r²SCAN with spin–orbit coupling gives conduction electrons in CaO2H2 (space group P-3m1, No. 164) a 600 K Seebeck coefficient when doped to 1e+18 carriers per cubic centimeter of -494 μV/K, a 600 K Seebeck coefficient when doped to 1e+19 carriers per cubic centimeter of -298 μV/K and a 600 K Seebeck coefficient when doped to 1e+20 carriers per cubic centimeter of -125 μV/K.
HSE06 with spin–orbit coupling predicts that conduction electrons in ordered AlSb0.5As0.5 (space group I-42d, No. 122) has a 600 K Seebeck coefficient when doped to 1e+18 carriers per cubic centimeter of -566 μV/K, a 600 K Seebeck coefficient when doped to 1e+19 carriers per cubic centimeter of -369 μV/K, a 600 K Seebeck coefficient when doped to 1e+20 carriers per cubic centimeter of -184 μV/K and a 600 K Seebeck coefficient when doped to 1e+21 carriers per cubic centimeter of -64 μV/K.
HSE06 with spin–orbit coupling gives conduction electrons in ZrPbO3 (space group Pba2, No. 32) a 600 K Seebeck coefficient when doped to 1e+18 carriers per cubic centimeter of -564 μV/K, a 600 K Seebeck coefficient when doped to 1e+19 carriers per cubic centimeter of -367 μV/K, a 600 K Seebeck coefficient when doped to 1e+20 carriers per cubic centimeter of -182 μV/K and a 600 K Seebeck coefficient when doped to 1e+21 carriers per cubic centimeter of -50 μV/K.
r²SCAN with spin–orbit coupling predicts that conduction electrons in BeMgSi2P4 (space group I-4, No. 82) has a 600 K Seebeck coefficient when doped to 1e+18 carriers per cubic centimeter of -502 μV/K, a 600 K Seebeck coefficient when doped to 1e+19 carriers per cubic centimeter of -310 μV/K, a 600 K Seebeck coefficient when doped to 1e+20 carriers per cubic centimeter of -163 μV/K and a 600 K Seebeck coefficient when doped to 1e+21 carriers per cubic centimeter of -68 μV/K.
r²SCAN with spin–orbit coupling predicts that electrons in ScNbSi2O8 (space group I-4m2) has a 600 K Seebeck coefficient when doped to 1e+18 carriers per cubic centimeter of -784 μV/K, a 600 K Seebeck coefficient when doped to 1e+19 carriers per cubic centimeter of -585 μV/K, a 600 K Seebeck coefficient when doped to 1e+20 carriers per cubic centimeter of -387 μV/K and a 600 K Seebeck coefficient when doped to 1e+21 carriers per cubic centimeter of -193 μV/K.
r²SCAN with spin–orbit coupling predicts that mobile holes (h⁺) in Mg5SrSb4 (space group P-3m1, No. 164) (remark: The undoped crystal's own electrons and holes change the coefficient by 10 μV/K or more up to 10¹⁸ per cm³ at 600 K and up to 10¹⁹ at 900 K, and the second set's often at heavier doping and lower temperature too. Those values hang on the gap, and on giving electrons and holes the same relaxation time. r2SCAN usually makes a gap too narrow. HSE06 gives these bands a gap of 0.71 eV) has a 600 K Seebeck coefficient when doped to 1e+18 carriers per cubic centimeter of 471 μV/K, a 600 K Seebeck coefficient when doped to 1e+19 carriers per cubic centimeter of 290 μV/K, a 600 K Seebeck coefficient when doped to 1e+20 carriers per cubic centimeter of 135 μV/K and a 600 K Seebeck coefficient when doped to 1e+21 carriers per cubic centimeter of 43 μV/K.
r²SCAN with spin–orbit coupling predicts that electrons in Y2MgTe4 (space group C2/m) (remark: The undoped crystal's own electrons and holes change the coefficient by 10 μV/K or more up to 10¹⁸ per cm³ at 900 K, and the second set's often at heavier doping and lower temperature too. Those values hang on the gap, and on giving electrons and holes the same relaxation time. r2SCAN usually makes a gap too narrow. HSE06 gives these bands a gap of 1.25 eV) has a 600 K Seebeck coefficient when doped to 1e+18 carriers per cubic centimeter of -678 μV/K, a 600 K Seebeck coefficient when doped to 1e+19 carriers per cubic centimeter of -480 μV/K, a 600 K Seebeck coefficient when doped to 1e+20 carriers per cubic centimeter of -286 μV/K and a 600 K Seebeck coefficient when doped to 1e+21 carriers per cubic centimeter of -110 μV/K.
HSE06 with spin–orbit coupling predicts that conduction electrons in PdCuRbSe5 (space group P2_1/m, No. 11) has a 600 K Seebeck coefficient when doped to 1e+18 carriers per cubic centimeter of -634 μV/K, a 600 K Seebeck coefficient when doped to 1e+19 carriers per cubic centimeter of -437 μV/K, a 600 K Seebeck coefficient when doped to 1e+20 carriers per cubic centimeter of -244 μV/K and a 600 K Seebeck coefficient when doped to 1e+21 carriers per cubic centimeter of -101 μV/K.